Simulation summary

CsCl-type CoGa by GGA-PBEsol → formation energy -0.33 eV/atom [experiment: formation enthalpy = -71 kJ/mol (B2)]
LaCu3Al2 (Cmmm) by r²SCAN → formation energy -0.40 eV/atom
La3Cu28NbO48 (P1) by r2SCAN+U → formation energy -0.95 eV/atom
Sc3N2 (R-3m) by r²SCAN → formation energy -1.74 eV/atom
Zr4AlN2 (Cmcm) by GGA-PBEsol → formation energy -1.28 eV/atom
KCuSe (P63/mmc) by r²SCAN → formation energy -0.81 eV/atom
FeIrO4 (Cmmm) by r2SCANh → formation energy -1.23 eV/atom
CaY2Te4 (P2/m) by r²SCAN → formation energy -1.75 eV/atom
Hg2CdTe2S (P3m1) by r2SCAN+rVV10 → formation energy -0.30 eV/atom
NaZnAs (P4/nmm) by r²SCAN → formation energy -0.54 eV/atom
ordered SiSe0.25S0.75 (P-1) by r2SCAN+D4 → formation energy -0.09 eV/atom
FeVTe2 (P21/c) by r2SCAN+rVV10 → formation energy -0.36 eV/atom